First-principles data

1. interstitial H in non-crystalline In-Si oxide of metal ratio In:Si = 5:1: HSE06 hybrid DFT (remark: a learned potential made the glass; not checked against measurements; the RPA puts such levels lower in energy) σ[ε(+1/-1)] across samples (lowest-energy site for each q, only the hydride for q = -1) 0.15 eV